Calculated properties

Li2S (#225) / DFT (LDA) / density 1.764 g/cm³ / mean distance to the nearest neighbour 2.413 Å / lattice constant a 5.572 Å / mean distance from the Li site to its 4 nearest neighbours 2.413 Å; vs measured: density 1.66 g/cm³, a = 5.708 Å (antifluorite)
Nb3WO8 (#65) / DFT (r2SCAN) / density 7.032 g/cm³ / mean distance to the nearest neighbour 1.997 Å / lattice constant a 6.981 Å / lattice constant b 7.014 Å / lattice constant c 5.696 Å / mean distance from the W site to its 6 nearest neighbours 1.990 Å